DFT results

Within HSE06 hybrid DFT, a neutral vacant tin site (Va_Sn) (next to 3 Ge and 1 Sn) in Sn2Ge5 (tin germanide) [P-1] (28-atom host supercell) is found to have a density of states within about 0.4 eV of the Fermi energy of 0.172 states/eV per atom.
Within optB88-vdW, the Ba-Sr-In compound BaSr2In3 [P4/mmm] (remark: doubtful: it includes the strain energy of another functional's geometry) is found to have an enthalpy of formation of -0.5 eV atom⁻¹.
Within r2SCAN meta-GGA, neutral molybdenum on the aluminum site (Mo_Al) in Mo-Pt-Al compound Mo6PtAl [P-4m2] (32-atom host supercell) is found to have a mean radial displacement of the defect's first coordination shell (positive outward) of 0.018 Å and a maximum host-atom displacement of 0.043 Å.
A molybdenum-for-gallium substitution (Mo_Ga) in chalcopyrite CuGaSe2 [I-42d] (x_Mo = 25%) was studied in PBEsol+DMFT, where its maximum PM-phase persistent d-shell moment equals 0.982 Bohr magnetons and its largest equal-time local magnetic moment of any d shell equals 1.835 Bohr magnetons.
Within HSE06 hybrid DFT, a neutral tin self-interstitial (Sn_i) in GeSi6C6Sn [Cm] (28-atom host supercell) is found to have a density of states within about 0.4 eV of the Fermi energy of 0.125 states/eV per atom.
A gallium-for-germanium substitution (Ga_Ge) in Mg2AgGeTe4 [I-42m] (1 out of 5) was studied in r2SCAN meta-GGA, where its cell parameter a equals 6.495 Å, its cell length c equals 12.56 Å, its average of the 4 shortest interatomic distances from the doping site equals 2.646 Å and its volumetric strain based on volume per atom equals -0.626 %.
Within r2SCAN meta-GGA, a (101) slab of Rh-Pt-Al compound RhPt4Al5 [P4/m] (d_slab = 5.6 Å) is found to have an E_surf of 1.6 J/m2.
Pb2CdS3 (lead cadmium sulfide) [Imm2] was studied in PET-MAD-S 1.6 (machine-learned potential), where its V/N equals 26 Å³/atom.